Calculated properties

Crystal, Symmetry, Method, Result
CoCu3Be4, P4/mmm, r²SCAN, unscreened plasma energy of the conduction electrons 6.57 eV; lowest of the three principal unscreened plasma energies 5.17 eV; first (lowest) plasmon energy 17.60 eV; plasmonic figure of merit −ε′/ε″ at 633 nm 1.2; solar absorptance at zero transmittance 26 %; VLT (10 nm film) 32 %
MnPd2As, Fm-3m, r²SCAN, number of 4p electrons per arsenic atom in filled states 3.7; occupied As 4p band center relative to the Fermi level -4.44 eV
Rb3TaF7, Cm, r²SCAN, m* of holes at 15° from the c-axis 22 m₀; hole effective mass along [010] 36 m₀
Ba2Ag4ZnGa3, P-4m2, r²SCAN, ⟨q_Bader⟩(Ba) 1.27 e; ⟨q_Bader⟩(Ag) -0.59 e; ⟨q_Bader⟩(Zn) 0.03 e; ⟨q_Bader⟩(Ga) -0.07 e
CuMn2(PO4)3, P-1, r2SCAN+U, hull distance 50 meV per atom; crystal density 3.66 g/cm3
Sr2Au4AlSn3, P-4m2, r²SCAN, atomic volume 24 Å³/atom
ordered ScIn0.5Al0.5, Pmmm, r²SCAN, G-modulus 47.1 GPa; Young's modulus 117 GPa; negative ratio of transverse to axial strain 0.25; crystal density 4.63 g/cm3; bulk modulus (K) 76.6 GPa; universal anisotropy factor AU 1.2
CsKZnSn, P2_1/m, r²SCAN, ⟨q_Bader⟩(Cs) 0.67 e; ⟨q_Bader⟩(K) 0.74 e; ⟨q_Bader⟩(Zn) -0.22 e; ⟨q_Bader⟩(Sn) -1.18 e